Calculated properties

formula	system	functional	remark	result
nitrogen substituting for oxygen in amorphous indium zinc oxide with In:Zn = 1:5	O site, first shell in the undefected cell: 2 Zn at 2.08, 2.08 Å + 2 In at 2.20, 2.31 Å	HSE06	a learned potential made the glass; not checked against measurements, and a related check on crystals missed; a single hole may be bound too weakly; one site in one model; includes a lasting rearrangement of the glass	transition level below conduction band (+1/0) 0.37 eV; transition level above valence band (+1/0) 1.72 eV
interstitial O in amorphous Ga-Zn oxide (Ga:Zn = 1:2)	at a site where it rests at charge 0 as a peroxide ion, with O bonded to Ga at 1.89 Å, Zn at 1.98 Å, and O bonded to Zn at 1.96 Å, Zn at 1.98 Å	HSE06 (relaxed in HSE06)	a learned potential made the glass; not checked against measurements, and a related check on crystals missed; one site in one model; includes a lasting rearrangement of the glass; a lower form of another sort isn't counted	transition level below conduction band (-1/-2) 1.85 eV; transition level above valence band (-1/-2) 1.10 eV
oxygen interstitial defect in a-In-Ga-O, In/Ga = 2/1	at a site where it rests at charge 0 as a peroxide ion, with O bonded to Ga at 2.14 Å, In at 2.24 Å, In at 2.44 Å, and O bonded to Ga at 2.05 Å, In at 2.23 Å, In at 2.40 Å, In at 2.63 Å	DD-PBE0	a learned potential made the glass; not checked against measurements, and a related check on crystals missed; a single hole may be bound too weakly; one site in one model; a lower form of another sort isn't counted	transition level below conduction band (0/-1) 1.43 eV
O vacancy in a-InGaZnO₄ (quench rate 270 K/ps)	1 In, 1 Ga and 2 Zn in the first coordination shell of the O site, averaged over 6 sites	HSE06	a learned potential made the glass; not checked against measurements; the RPA puts such levels lower in energy; some of its traps are shallow in r2SCAN, and may ionise in a larger cell	transition level below conduction band (+2/0) -0.16 eV